Within rev-vdW-DF2, the reaction SiH2SiH2* → 2 SiH2* on Si-terminated C54-TiSi2(111) (remark: not checked against measurements) is found to have a reaction energy E_rxn, non-interacting separate adsorbates of -0.10 eV.
Within rev-vdW-DF2, AlCl3(a) → AlCl2(a) + Cl(a) on the Ru(0001) facet (remark: this method puts whole depositions too far uphill) is found to have a reaction energy E_rxn, non-interacting separate adsorbates of -0.38 eV.
Ta(CH3)2Cl* → Ta(CH3)2* + Cl* on the Al-terminated Al3Ta(110) surface was studied in rev-vdW-DF2 (remark: this method puts whole depositions too far uphill), where its reaction energy E_rxn, non-interacting separate adsorbates equals 0.26 eV.
Within rev-vdW-DF2//r2SCAN+rVV10, the reaction MoCl5 → MoCl4* + Cl* at a full inhibitor layer of butylphosphonic acid (bound by BuPO3H2 + OH* → PC4H10O3* + H2O; 1.4 per nm²) on amorphous WO3 slab with a surface OH density of 4.1 per nm², modeling the native oxide on tungsten (1.46 nm² cell) (remark: not checked against measurements; in the adsorbed product the ligand only bridges to the surface; one patch of a glass that a learned potential made) is found to have a final-state energy with products adsorbed, relative to reactants at infinite separation of -0.42 eV.
the elementary step AlHF2* → AlHF* + F* at the Al/Co-terminated (110) surface of CoAl was studied in rev-vdW-DF2 (remark: this method puts whole depositions too far uphill), where its reaction energy E_rxn, non-interacting separate adsorbates equals 0.66 eV.
Within r2SCAN+rVV10, the reaction MoCl5 → MoCl4* + Cl* at a full inhibitor layer of pivalic acid (bound by tBuCOOH → C5H9O2* + ½ H2; 3.9 per nm²) on bare TiN(100) slab (1.78 nm² cell) (remark: not checked against measurements; a product has no bond to the surface, and might desorb; the reference layer relaxed to a lower form) is found to have a final-state energy with products adsorbed, relative to reactants at infinite separation of -1.91 eV.
the step in which adsorbed NH3 and adsorbed O react to give adsorbed NH2 and adsorbed OH on Mo(110) was studied in optB88-vdW//rev-vdW-DF2 (remark: not checked against measurements), where its reaction energy E_rxn, non-interacting separate adsorbates equals 0.30 eV.
The reaction La-O + H2O → La-OH + H-O of one molecule with one La-O bond in vitreous LaAlO3 (lowest found in a search over such bonds) was studied in r2SCAN on r2SCAN+rVV10 geometries (remark: the same calculation in r2SCAN+rVV10 missed its lab check on reaction energies; a learned potential made the glass; the search is unsure in glasses with a metal; the attacked bond doesn't fully break), where its reaction energy relative to the gas-phase molecule and the pristine glass (negative = exothermic) equals -1.56 eV.
the surface reaction NH_ad → H_ad + N_ad on the Ni termination of δ-Ni2Si(100) (unit cell with b < a < c) was studied in r2SCAN+rVV10//rev-vdW-DF2 (remark: not checked against measurements), where its reaction energy E_rxn, non-interacting separate adsorbates equals 0.51 eV.
Within r2SCAN+rVV10//rev-vdW-DF2, the reaction CH3CH* → CH3* + CH* on Al-terminated γ-TiAl(110) (remark: not checked against measurements; the slab's lower magnetic state isn't used) is found to have a reaction energy E_rxn, non-interacting separate adsorbates of 0.00 eV.
Within optB88-vdW//r2SCAN+rVV10, the reaction O-H* + CoCp2 → O-Co(C5H5)* + CpH (CoCp2 = bis(cyclopentadienyl)cobalt) on OH-covered Cu2O(100) (5.6 bridging OH per nm²), a model for native Cu oxide (1.43 nm² cell) (remark: not checked against measurements; its electronic state is in doubt) is found to have a reaction energy from the separated reactants to the separated products of 0.60 eV and a desorption energy E_des of the gas-phase product of 0.77 eV.
decomposition of adsorbed C2H5 to adsorbed CH3 and adsorbed CH2 on the Rh(111) surface was studied in r2SCAN+rVV10//rev-vdW-DF2 (remark: not checked against measurements; the slab's lower magnetic state isn't used), where its reaction energy E_rxn, non-interacting separate adsorbates equals -0.12 eV.
Within optB88-vdW//rev-vdW-DF2, the reaction BHF2* → BF2* + H* on W(110) (remark: not checked against measurements) is found to have a reaction energy E_rxn, non-interacting separate adsorbates of 0.00 eV.
Within r2SCAN+rVV10//rev-vdW-DF2, the dissociation of Al(acac)I* into Al(acac)* and I* on Al/Rh-terminated RhAl(110) (acac: acetylacetonate) (remark: this method puts whole depositions too far uphill; a pose with a barely broken bond is lower) is found to have a reaction energy E_rxn, non-interacting separate adsorbates of -0.40 eV.
The reaction HfCl4 → HfCl3* + Cl* (opening one of the surface's Si-O bonds) on low-cristobalite SiO2(101) carrying 4.9 surface-bound Cl per nm² (1.63 nm² cell) was studied in rev-vdW-DF2//r2SCAN+rVV10 (remark: not checked against measurements), where its final-state energy with products adsorbed, relative to reactants at infinite separation equals 1.64 eV.
The reaction Mo(CO)6 → Mo(CO)5* + CO at a full inhibitor layer of iodoethane (bound by EtI + H* → C2H5* + HI; 4.5 per nm²), less one molecule per cell, on amorphous Al2O3 with 7.2 OH per nm² (1.11 nm² cell) was studied in optB88-vdW//r2SCAN+rVV10 (remark: not checked against measurements; one patch of a glass that a learned potential made; the separated products may be too high; the slab has a lower form), where its reaction energy from the separated reactants to the separated products equals 0.41 eV.